Simulation summary

Compound, Symmetry, Method, net spin moment [μB/atom]
Au2GeMgSe4, "I-4, No. 82", r2SCAN+rVV10, 0.0